Calculated properties

Formula  Space group  Method  Theoretical Eg^dir [eV]
MoSeS  P-3m1  HSE06  1.06